First-principles data

ordered Ga0.5Al1.5S3(101) (No. 7) | r²SCAN | γ_surf: 0.55 J/m2
Rb2AsTe2 (C2/m) | r²SCAN | E_form: -0.80 eV per atom
Ca2OBr2 (P21/c) | r²SCAN | mean atomic volume: 24.7 Å³ per atom
Sr3V2MoO9 (P4/mmm) | r²SCAN | maximum atomic magnetic moment μ_max: 0.92 μ_B | magnetic polarization J: 0.00 T | magnitude of the spin polarization at the Fermi level: 0.00 % | energy of the lowest non-ferromagnetic order relative to the ferromagnetic state: -17 meV per magnetic atom
NiAl8Ge (No. 123) | r²SCAN | E_form: -0.06 eV per atom
RaZrSe3(21-30) (No. 194) | r2SCAN+rVV10 | electron work function: 5.02 eV
K2Mg3Te4 (No. 21) | DD-r2SCANH with spin-orbit coupling | calculated bandgap energy: 3.61 eV
C (Fd-3m) | r²SCAN | max. principal κL (300 K, BTE, r2SCAN): 2320.69 W/m·K | increase in κL from natural abundance to isotopically pure at 300 K in r2SCAN: 43.4 %
Sc2In2Te3Se (R3m) | Meep, on r2SCAN | WGP ER (λ = 365 nm): 42.2 dB | transmission of the wire grid at 365 nm: 62 %
ordered Ga0.25Al0.75As (No. 156) | HSE06 | calculated bandgap energy: 1.93 eV [experimental value: Ga0.25Al0.75As (alloy, F-43m): band gap 2.0 eV (300 K, indirect, Schottky barrier photoresponse)]
ordered Ge0.25Si0.75(320) (No. 33) | r²SCAN | γ_surf: 1.36 J/m2
ordered AgHg0.75Zn0.25AuO4 (No. 81) | r2SCAN+rVV10 | theoretical density: 10.19 g cm⁻³ | signed distance to the hull of all other phases (positive above): 38 meV per atom | cohesive energy per atom: 3.11 eV per atom
ordered BeSe0.25S0.75 (No. 121) | HSE06 | mean atomic volume: 14.9 Å³ per atom
ordered Cd0.5Zn0.5As2 (No. 22), temperature: 300 | derived from AMSET without the carriers' screening of phonons (r2SCAN's bands fitted to HSE06's, with spin-orbit coupling), and from the phonons' Boltzmann equation (r2SCAN+rVV10) | ZT_max (p-type, T = 900 K, κph scaled from 300 K): 1.51
NiIr2Sn3 (No. 187) | r²SCAN | mean atomic volume: 17.8 Å³ per atom
Ag2BeGeTe4 (No. 82), temperature: 600, bands: hse06, carriers: electrons, doping: 19 | r2SCAN's bands fitted to HSE06's (with spin-orbit coupling) | electronic band gap used (HSE06 hybrid functional, spin-orbit effects included): 0.85 eV
monoclinic GaAlO3 | r²SCAN | E_form: -2.70 eV per atom
Ni3Rh8(11-1) (No. 12) | r²SCAN | γ_surf: 2.52 J/m2
TiNbBi2 (No. 99) | r2SCAN+D4 | E_form: -0.17 eV per atom
TlPb2BiAsF5 (No. 156) | rev-vdW-DF2 | E_form: -1.78 eV per atom
CsPaI6 (No. 166) | r2SCAN+rVV10 | E_form: -1.27 eV per atom
Th3PoO8(0001) (No. 166) | r²SCAN | γ_surf: 0.83 J/m2
In3AsS3 (No. 8) | G0W0 with spin-orbit coupling | calculated bandgap energy: 1.50 eV
Ag6Cd3Sb4Se9S3 (No. 146) | r²SCAN | theoretical density: 5.49 g cm⁻³ | signed distance to the hull of all other phases (positive above): 24 meV per atom | cohesive energy per atom: 2.83 eV per atom